DFT results

wurtz-stannite Li2CdGeO4
functional: DFT-r2SCAN
∂P_a/∂T at constant strain at 300 K: 2.5 MPa/K
temperature derivative of thermal pressure in the b direction at 300 K: 2.2 MPa/K
c-axis thermal pressure coefficient at 300 K: 2.1 MPa/K